First-principles data

| formula | symmetry | functional | result |
|---|---|---|---|
| Li6CoAs2 | P-62m | DFT (PBEsol) | formation energy per atom -0.22 eV atom⁻¹ |
| Sc4In3YN8 | Pm | DFT (PBEsol) | V/N 12.1 Å3/atom |